Calculated properties

Formula & Space group & System & Theory & Remark & Result \\
\hline
GaP doped with carbon to 8×10¹⁶ cm⁻³ and strained by +0.6% & - & - & VASP (PBEsol) & the next with an even envelope & energy separation to the next level 31.3 meV \\
ReIrCd$_{2}$B$_{2}$ (rhenium iridium cadmium boride) & P$\bar{3}$m1, trigonal & - & r2SCAN+rVV10 & - & density ρ 12.53 g/cm³; atomization energy per atom 5.34 eV/atom; D(E$_{F}$) 0.31 per eV per atom \\
intermetallic TiW$_{2}$Cu & P4/nmm, tetragonal & - & r2SCAN & - & theoretical E$_{gap}$ 0.00 eV \\
Sr$_{3}$Pd$_{2}$As$_{2}$ (strontium palladium arsenide) & Immm, orthorhombic & (010) surface & r2SCAN & - & surface energy σ 0.45 J/m^2 \\
intermetallic Rb$_{2}$Pt$_{2}$Sn & Immm, orthorhombic & - & PBE & - & density ρ 7.59 g/cm³; formation energy with respect to competing phases 22 meV atom⁻¹; atomization energy per atom 3.40 eV/atom; D(E$_{F}$) 0.53 per eV per atom \\
intermetallic Th$_{2}$Rh & I4/mcm, tetragonal & - & r2SCAN & - & ΔH$_{f}$ -0.59 eV/atom \\
CuAl2-type Mo$_{2}$B (101) & - & - & PBE & - & surface energy σ 3.05 J/m^2 \\
Cu: the Cu(111) surface with 2 Si and 2 H added, structure 1fb0e6 & - & - & our DFT code (PBEsol) & - & energy referenced to the starting point -0.41 eV \\